Simulation summary

DFT (LDA) run on CsRb3Tl2In2Te4 [No. 6] finished: effective mass of electrons = 0.76 mₑ